DFT results

compound; symmetry; case; method; remark; result
SiO2; Ama2; P substituting for O (site 3 of 3), 1 in 24; HSE06; -; "mean distance from the doped site to its 2 nearest neighbours 2.209 Å; change in volume per atom 1.205 %"
La2AgAl7; P4mm, no. 99; neutral La-site vacancy (next to 16 Al), 40-atom supercell, elemental reference states; PBEsol; -; formation energy 3.7 eV
SiTe; P-3m1, no. 164; sheet, 1 monolayer; r2SCAN; -; work function 3.8 eV
K3NaZn2Sn2; Pm, no. 6; neutral K-site vacancy (site 3 of 3), simulation box of 32 atoms; r2SCAN; -; "mean outward shift of the defect site's first shell of neighbours -0.094 Å; largest shift of a host atom 0.777 Å"
(010) ScRh6Ga5 surface; Cmmm, no. 65; film 12.8 angstroms in thickness; HISS; -; density of states within about 0.2 eV of the Fermi level 0.268 states/eV per atom
(110) Pb3SnSe3Te surface; P4mm, no. 99; film 6.3 angstroms in thickness; HISS; -; calculated smallest direct gap 1.272 eV
Ti5Pd3; P4/mmm, no. 123; -; PBEsol; -; "elastic constant C33 210.2 GPa; elastic constant C44 88.52 GPa; Poisson's ratio (Hill average) 0.331; longitudinal speed of sound in a polycrystal 5.646 km/s; transverse speed of sound in a polycrystal 2.838 km/s; elastic Debye temperature 380.5 K"
RaCd2Sb2; P-3m1; (11-20) surface, 12.0 Å film; r2SCAN; -; electron affinity 3.1 eV
NiAgBi2; P-3m1, no. 164; -; r2SCAN; -; "density of states within about 0.2 eV of the Fermi level 0.372 states/eV per atom; mean Fermi velocity 7.331 10⁵ m/s"
TaW2Mo; Imm2; (010) surface, 6.7 Å film; PBEsol; doubtful; density of states within about 0.2 eV of the Fermi level 0.962 states/eV per atom
(110) K2NaIrH6 surface; Fm-3m, no. 225; film 5.7 angstroms in thickness; HSE06; -; "distance between the film's outermost nuclei 4.803 Å; shortest distance between two atoms 1.641 Å"
(11-20) RhAl3 surface; P63/mmc, no. 194; film 10.6 angstroms in thickness; HSE06; -; density of states within about 0.2 eV of the Fermi level 0.215 states/eV per atom
BaSc2As2; I4/mmm; (101) surface, 4.2 Å film; PBEsol; -; work function 3.1 eV
Hf2ZrC3; C2/m; neutral Zr vacancy, 24-atom cell, from the pure elements; r2SCAN-L; doubtful: it includes the strain energy of another functional's geometry; formation energy 9.2 eV
La5Ru2Sn; Fmmm; -; LDA; -; density of states within about 0.4 eV of the Fermi level 0.896 states/eV per atom
Li2HgBr4; P-42m, no. 111; neutral Li-site vacancy, simulation box of 28 atoms; LAK; -; "net spin moment of the cell 1 μB; largest spin moment on one atom 0.151 μB"
Ga3N2P; P3m1, no. 156; neutral Ga-site vacancy (next to 3 N), simulation box of 24 atoms; r2SCAN+D3(BJ); -; density of states within about 0.4 eV of the Fermi level 0.288 states/eV per atom
Sn2SiSe3S; Cm, no. 8; -; TASK; -; hole mass (harmonic mean over directions) 0.270 m_e
Cd2ZnSSe2; Pm; -; r2SCAN; -; "lattice constant a 7.221 Å; lattice constant b 4.128 Å; lattice constant c 10.22 Å"
(110) TiPd3Zn2 surface; P4/mmm, no. 123; film 8.1 angstroms in thickness; r2SCAN; -; "mean distance to the nearest neighbour 2.626 Å; distance between the film's outermost nuclei 6.269 Å; shortest distance between two atoms 2.579 Å"
Co7Al; Fm-3m; neutral Al-on-Co antisite (next to 12 Co), 32-atom cell; LDA; -; "density of states within about 0.4 eV of the Fermi level 1.529 states/eV per atom; spin polarisation near the Fermi level -43.88 %; largest spin moment on one atom 1.377 μB"
Sr2RhPtN; P4/mmm, no. 123; O incorporated on the N sublattice, doped with 25% oxygen; vdW-DF3-opt1; -; density of states within about 0.4 eV of the Fermi level 0.364 states/eV per atom
MgCd3Se2Te2; P3m1, no. 156; Cl incorporated on the Se sublattice (site 1 of 4), site fraction 1/12; HSE06; doubtful: differences from other cells or methods may come from unequal k-meshes, smearings or other settings; "calculated widest gap near the Fermi level 0.769 eV; net spin moment of the cell 0.000 μB; largest spin moment on one atom 0.000 μB"
Au8Ag2InSn; C2/m, no. 12; -; WC; -; density of states within about 0.4 eV of the Fermi level 0.278 states/eV per atom